Simulation summary

We ran r2SCAN on the (001) facet of Ba3 Mg1 O8 Si2 (space group C2/c, No. 15) (remark: may be polar) and found that its surface energy is 1.91 J/m2.
We ran r2SCAN on the (100) facet of maslovite (BiPtTe) and found that its surface energy is 0.42 J/m2.
When the (010) facet of Ca1 Ge3 La1 (space group Cmcm, No. 63) is calculated with r2SCAN, the surface energy is 0.51 J/m2.
When the (210) facet of Mg1 Se8 Zn7 (space group F-43m, No. 216) is calculated with r2SCAN, the surface energy is 0.70 J/m2.